Calculated properties

## C2MoN2Nb3 [P3m1]
WC results
electronic density of states near the Fermi level (within about 0.2 eV): 0.329 states/eV per atom

## fluorite-type platinum dialuminide [Fm-3m]
SCAN results
electronic density of states near the Fermi level (within about 0.2 eV): 0.372 states/eV per atom
mean Fermi velocity ⟨v_F⟩: 10.46 10⁵ m/s